DFT results

DFT-PBE gives ordered GaSb$_{0.75}$P$_{0.25}$ [P$\bar{4}$3m] a ΔE$_{mix}$ vs. F$\bar{4}$3m GaSb and F$\bar{4}$3m GaP of 50.22 meV atom⁻¹.
DFT-r2SCAN predicts that the neutral aluminum vacancy (VAl) (site 2 of 3) in GaAl$_3$B$_2$N$_6$ [Cm] (simulation box of 36 atoms) has a total magnetic moment per cell of 3 μ_B and a largest local spin magnetic moment μ$_{spin}$ of 0.571 μ_B.
BLYP predicts that the (110) surface of HfWCo [Fmmm] (6.4 Å film) has a D(E) averaged from about 0.2 eV below to about 0.2 eV above E$_F$ of 1.073 states/eV per atom.
DFT-r2SCAN predicts that the (10$\bar{1}$0) In$_2$AlP$_3$ surface [P$\bar{3}$m1] (thickness t = 9.9 Å) (remark: doubtful: it includes the strain energy of another functional's geometry) has a surface energy of 0.60 J/m2.